rutile SnO2 (P42/mnm), Ni on Sn's site, charge -2, spin 1, about D2h symmetry by DD-PBE0 on HSE06 geometries => spin population summed over all Ni atoms 1.76 electrons, spin population summed over all O atoms 0.22 electrons, spin population summed over all Sn atoms 0.02 electrons
diamond cubic Si (Fd-3m), Zn on Si's site next to interstitial Ni, charge -1, spin 1/2, about Cs symmetry by r2SCAN on HSE06 geometries => spin population summed over all Ni atoms 0.23 electrons, spin population summed over all Si atoms 0.67 electrons, spin population summed over all Zn atoms 0.09 electrons
anatase titania, Ni incorporated on the Ti sublattice, charge state -1, S = 1/2, approximately D2d symmetry by PBEsol on HSE06 geometries => spin population summed over all Ni atoms 0.72 electrons, spin population summed over all O atoms 0.18 electrons, spin population summed over all Ti atoms 0.09 electrons